reduced-density amorphous InGaZnO4 (ρ = 5.53 g cm⁻³), O atom (neighbours In at 2.03 Å (which has 5 O), In at 2.09 Å (6 O), In at 2.16 Å (4 O); 3.35 Å from the defect) at an O vacancy (charge 0; the missing O was bonded to 3 In and 1 Ga; nearest metals In at 1.7 Å, Ga at 1.8 Å, In at 2.4 Å, In at 2.6 Å and Zn at 3.3 Å) by LAK with a full core hole on r2SCAN geometries (remark: such values missed their lab check; a learned potential made the glass) => shift in the O K-edge absorption threshold with respect to the same atom without the defect -0.22 eV, defect-induced shift of the same atom's O K-edge absorption centroid 0.14 eV
a-InGaZnO (In:Ga:Zn = 3:1:1), In atom (neighbours O at 2.12, 2.30, 2.30, 2.35 and 2.35 Å; H at 1.74 Å; nearest metal In at 3.01 Å; 1.74 Å from the defect) at interstitial H (charge -1; as H on metal; nearest metals In at 1.7 Å, In at 2.1 Å, In at 3.1 Å, In at 3.5 Å and Ga at 4.0 Å) by LAK ΔSCF on r2SCAN geometries (remark: not checked against measurements; a learned potential made the glass; usually not the lowest form at this charge; includes a lasting rearrangement of the glass; without the cell's charged background, about 0.2 eV higher per unit of positive charge) => In 3d core-level shift (CLS) from the mean In binding energy in the pristine film 0.04 eV